Computed values

VCoGe in P4/nmm; DFT (r2SCAN); V/N 14.3 A^3/atom
Au5Cu4Ge2Sb in P3m1; PET-OMat-S (machine-learned potential); V/N 17.1 A^3/atom
FePd in R-3m; vdW-DF-cx; V/N 13.3 A^3/atom
HfTi5Si4 in P4/m; DFT (r2SCAN); V/N 15.6 A^3/atom